ZrMo3B2C2 (Amm2), (110) surface by DFT-r2SCAN -> adsorption energy of N by r2SCAN -1.49 eV, adsorption energy of O by r2SCAN -1.42 eV, adsorption energy of N less that of O by r2SCAN -0.06 eV
(210) CrNiP surface (Pnma) by DFT-r2SCAN -> adsorption energy of N by r2SCAN 0.10 eV
(10-10) Hf3SnN2 surface (P63/mmc) by DFT-r2SCAN -> adsorption energy of N by r2SCAN -1.25 eV
Ta2ZnGa2Al3 (P-4m2) by DFT-r2SCAN (remark: −1.29 eV on another face) -> adsorption energy of N by r2SCAN -2.18 eV